DFT results

When a 2D sheet of WReSeS3 (+1% uniaxial strain along a shortest lattice vector) is calculated with TASK (remark: doubtful), the electron work function is 3.96 eV.
When a 2D sheet of silver fluoride is calculated with AM05, the electron work function is 6.06 eV.
We ran r2SCAN+rVV10 on a 2D sheet of ZrSnSe4 (-1% biaxial strain in its plane) and found that its electron work function is 6.13 eV.
We ran LDA on a 2D sheet of Ge2S3Te (remark: doubtful) and found that its electron work function is 5.42 eV.
When a 2D sheet of TaSSe (+3% uniaxial strain along a shortest lattice vector) is calculated with r2SCAN (remark: doubtful), the electron work function is 5.87 eV.
When a 2D sheet of Nb2MoS6 is calculated with PBEsol, the electron work function is 6.07 eV.
When a 2D sheet of Nb2S3Te (+0.8% uniaxial strain along a shortest lattice vector) is calculated with r2SCAN (remark: doubtful), the electron work function is 5.94 eV.
We ran MS2 on a 2D sheet of niobium disulfide (+1% uniaxial strain in its plane, at right angles to a shortest lattice vector) and found that its electron work function is 5.41 eV.
We ran WC on a sheet of MoReSe4 (+1% uniaxial strain along a shortest lattice vector) and found that its electron work function is 4.30 eV.
When a 2D sheet of TaMoS2Se2 (+4% uniaxial strain along a shortest lattice vector) is calculated with BEEF-vdW (remark: doubtful), the electron work function is 6.15 eV.
When a 2D sheet of GeBiSbSe4 is calculated with PBEsol (remark: doubtful), the electron work function is 5.54 eV.
When a 2D sheet of GeSeTe (-1% biaxial strain in its plane) is calculated with vdW-DF-cx (remark: doubtful), the electron work function is 5.24 eV.
We ran PBEsol on a 2D sheet of titanium trichloride (+4% uniaxial strain along a shortest lattice vector, other dimensions held) and found that its electron work function is 5.08 eV.
When a 2D sheet of NbSnTe4 is calculated with r2SCAN, the electron work function is 5.21 eV.
We ran rev-vdW-DF2 on a sheet of SnSeTe (+1% biaxial strain in its plane) and found that its electron work function is 5.66 eV.
When a 2D sheet of InC12 (on the lattice of LiC12) is calculated with r2SCAN (remark: doubtful), the electron work function is 3.59 eV.